Crystal  Space group  Theory  Computed VBM–CBM gap [eV]
IrMo₆Si  Pm-3  r²SCAN  0.00